* AlN, Ti_Al-Hf_Al pair, charge 0, spin 1, about C1 symmetry, nucleus: N with 2 Al at 1.82 to 1.85 Å, 1 Hf at 2.02 Å and 1 Ti at 2.02 Å, 2.02 Å from the atom with the most spin: PBEsol on HSE06 geometries isotropic ¹⁴N hyperfine coupling a -1.89 MHz, axial ¹⁴N hyperfine coupling b (A∥ = a + 2b) -0.84 MHz, net spin on the atom (in its Voronoi cell) 0.090 electrons